formula & space group & case & functional & remark & result \\
\hline
Ta2O5 & Cmmm & -2.4% biaxial strain in the (001) plane & DFT (LDA) & - & energy relative to the unstrained cell 33.28 meV/atom; mean in-plane stress, positive in tension -17.61 GPa \\
SnSi$_4$ & #160 & (0001)-plane biaxial strain: +1.5%, cell clamped out of plane & MACE-MPA-0 (machine-learned potential) & - & energy relative to the unstrained cell 5.573 meV/atom; mean in-plane stress, positive in tension 2.493 GPa \\
NbMoO5 & Amm2 & -1.2% biaxial strain in the (001) plane & PET-OMat-S (machine-learned potential) & - & energy relative to the unstrained cell 4.712 meV/atom; mean in-plane stress, positive in tension -4.526 GPa \\
TiMoCN & #156 & +0.5% uniaxial strain parallel to [0001] & SevenNet-l3i5 (machine-learned potential) & - & energy relative to the unstrained cell 0.392 meV/atom; uniaxial stress, positive in tension 2.375 GPa \\
beta-Si3N4 & P63/m & +1% uniaxial strain along [0001], other dimensions held & non-SCC DFTB (tight binding) & - & energy relative to the unstrained cell 1.996 meV/atom; uniaxial stress, positive in tension 6.051 GPa \\
WSe$_2$ & - & 2D sheet, biaxial strain ε$_∥$ = +4% & DFT-PBEsol & - & energy relative to the unstrained cell 42.28 meV/atom; mean in-plane stress, positive in tension 5.193 N/m \\
HfSnSeS$_3$ & - & 2D sheet, +1.6% in-plane uniaxial strain perpendicular to the shortest lattice vector, other dimensions fixed & DFT-PBE & - & energy relative to the unstrained cell 1.634 meV/atom; uniaxial stress, positive in tension 0.894 N/m \\
Co$_2$Pt$_3$Ni & #12 & -1% (001) biaxial strain & EAM (force field) & - & energy relative to the unstrained cell 1.751 meV/atom; mean in-plane stress, positive in tension -2.202 GPa \\
TiPtSi & #62 & +1.2% (100) biaxial strain & DFT-PBE & - & energy relative to the unstrained cell 4.137 meV/atom; mean in-plane stress, positive in tension 3.780 GPa \\
Cu$_2$PbO$_2$ & #15 & (010)-plane biaxial strain: -2.25%, cell clamped out of plane & DFT (LDA) & - & energy relative to the unstrained cell 8.593 meV/atom; mean in-plane stress, positive in tension -4.617 GPa \\
GaAlAsSb & #160 & -2% (0001) biaxial strain & PET-OMat-S (machine-learned potential) & - & energy relative to the unstrained cell 7.807 meV/atom; mean in-plane stress, positive in tension -2.371 GPa \\
Ruddlesden-Popper Sr$_3$Fe$_2$O$_6$ & #139 & -2.4% (110) biaxial strain & PET-OMat-S (machine-learned potential) & - & energy relative to the unstrained cell 13.04 meV/atom; mean in-plane stress, positive in tension -6.290 GPa \\
CuAlNBr & I212121 & -0.8% biaxial strain in the (001) plane & DFT-PBEsol & - & energy relative to the unstrained cell 1.313 meV/atom; mean in-plane stress, positive in tension -1.578 GPa \\
rutile TiO$_2$ & - & (001)-plane biaxial strain: +1.5%, cell clamped out of plane & PET-OMat-S (machine-learned potential) & - & energy relative to the unstrained cell 6.238 meV/atom; mean in-plane stress, positive in tension 5.924 GPa \\
ScPb$_2$NbO$_6$ & #25 & sheared by +4.5% between the [010] and [001] axes & DFT-PBE & doubtful: the cells may differ in a second way, such as a distortion that only some of them made, so their differences needn't come from the stated change & energy relative to the unstrained cell 3.022 meV/atom; shear stress 1.864 GPa \\
RbKS$_3$ & #36 & -1.5% uniaxial strain parallel to [001] & DFT-PBEsol & - & energy relative to the unstrained cell 0.409 meV/atom; uniaxial stress, positive in tension -0.279 GPa \\